Computed values

r2SCAN molecular dynamics predicts that the recoil ejection of TiF from the surface of fluorinated anatase TiO2(101), with 5.2 terminal F and 5.2 bridging F per nm² (Ti at z_top − 2.80 Å (z_top = highest atom), TiF kicked as one unit along the outward normal with its shared ligands, bonded to the surface via 5 Ti-O and 1 F-Ti, A = 1.16 nm², T = 0 K, 24.8 eV recoil, single trajectory, fragment = kicked atoms + ligands that went with them − any that came off) has a kinetic energy of the leaving fragment in the normal direction, t = 58.51 fs of 4.57 eV, a kinetic energy of the leaving fragment in the normal direction, t = 73.94 fs of 3.94 eV, a kinetic energy of the leaving fragment in the normal direction, t = 89.27 fs of 2.58 eV, a kinetic energy of the leaving fragment in the normal direction, t = 109.56 fs of 1.90 eV and a kinetic energy of the leaving fragment in the normal direction, t = 130.07 fs of 2.29 eV. r2SCAN molecular dynamics predicts that the recoil ejection of AlCl2 from the surface of clean Al(110) surface after addition of 8.9 Cl/nm² (AlCl2 given 3.123 eV along the outward surface normal as one unit, bound by 2 Al-Cl bonds, Al 1.66 Å beneath the top atom, 0.90 nm² cell, T = 0 K, one MD run, leaving fragment counted as the kicked atoms and any ligands that stayed on them, without those that detached) (remark: may be off, as the trajectory didn't conserve energy well) has a kinetic energy of the leaving fragment in the normal direction, t = 251.86 fs of 0.56 eV, a kinetic energy of the leaving fragment in the normal direction, t = 318.06 fs of 0.09 eV and a kinetic energy of the leaving fragment in the normal direction, t = 582.97 fs of 0.02 eV. r2SCAN molecular dynamics gives the recoil ejection of Hf from the surface of hydroxylated monoclinic HfO2(001), with 7.6 bridging OH per nm² (kick along the outward normal to the Hf atom, which has 6 Hf-O bonds to the surface and lies 1.70 Å below the highest atom, 1.06 nm² cell at 0 K, one trajectory after a recoil of 12.63 eV, the departing fragment being the kicked atoms with any ligands that hung on them, less any that have broken away) (remark: may be off, as the trajectory didn't conserve energy well) a kinetic energy of the leaving fragment in the normal direction, t = 14.8 fs of 10.18 eV, a kinetic energy of the leaving fragment in the normal direction, t = 31.3 fs of 7.31 eV, a kinetic energy of the leaving fragment in the normal direction, t = 50.8 fs of 5.24 eV, a kinetic energy of the leaving fragment in the normal direction, t = 73.3 fs of 3.40 eV, a kinetic energy of the leaving fragment in the normal direction, t = 103.3 fs of 1.87 eV and a kinetic energy of the leaving fragment in the normal direction, t = 145.3 fs of 0.88 eV. r2SCAN molecular dynamics predicts that the recoil ejection of H3O from the surface of α-cristobalite SiO2(101) with 4.9 single silanols per nm² after addition of 2.5 HCl per nm² (kick along the outward normal to the group H3O as a whole, which has no covalent bonds to the surface and whose O lies 0.99 Å below the highest atom, 1.63 nm² cell at 0 K, one trajectory after a recoil of 1.678 eV, the departing fragment being the kicked atoms with any ligands that hung on them, less any that have broken away) (remark: may be off, as the trajectory didn't conserve energy well) has a kinetic energy of the leaving fragment in the normal direction, t = 119.89 fs of 0.39 eV, a kinetic energy of the leaving fragment in the normal direction, t = 146.65 fs of 0.28 eV, a kinetic energy of the leaving fragment in the normal direction, t = 179.56 fs of 0.19 eV and a kinetic energy of the leaving fragment in the normal direction, t = 223.36 fs of 0.10 eV.